First-principles data

1. WP2 [Cmc21], Al substituting for W, 12.5% Al: r²SCAN a-axis lattice constant 3.222 Å, unit-cell edge length b 11.20 Å, unit-cell parameter c 4.982 Å, average distance from the dopant site to its 7 nearest neighbors 2.567 Å, volume change per atom 1.304 %
2. cubic PdSbF6 [Fm-3m], (001) facet, 4.2-Å-thick slab: r²SCAN surface energy σ 0.09 J/m^2
3. orthorhombic Fe2Ni3Al3 [Amm2]: GGA-PBEsol ΘD (elastic) 442.2 K
4. orthorhombic KNaPdS2 [Cmc2_1], (010) facet, 5.5-Å-thick slab: GGA-PBEsol surface energy σ 0.40 J/m^2
5. tetragonal MgGa2SnAs4 [I-42m], Ge-on-Ga substitution, on 1 of 8 sublattice sites: r²SCAN a-axis lattice constant 5.877 Å, unit-cell parameter c 11.74 Å, average distance from the dopant site to its 4 nearest neighbors 2.527 Å, volume change per atom 0.903 %
6. lacunar spinel Ti4GaS8, (001) facet, 9.8-Å-thick slab: r²SCAN vacuum work function 4.82 eV
7. Hf3TiSe8 [P2/m]: HSE06+D3 computed lowest direct band-gap energy E_dir 0.871 eV
8. monoclinic Be2CdSe3 [Cc]: GGA-PBEsol ΔHf -0.69 eV atom⁻¹